DFT results

| Crystal | Space group | System | Method | Vacuum work function [eV] |
|---|---|---|---|---|
| Ge$_{2}$Ni$_{3}$Pd$_{3}$Si(10$\bar{1}$0) | #189 | 16.1 Å thick | PBEsol | 4.74 |
| ZrTa8Nb2 | C2/m | (001) surface, 14.3 Å film | r2SCAN | 3.78 |
| RuV | - | slab model of the (110) surface, t ≈ 8 Å, outermost Ru atoms replaced with Cu | r2SCAN | 4.33 |
| Hf3CSb | Cmcm | (100) surface, 5.2 Å film | r2SCAN | 3.61 |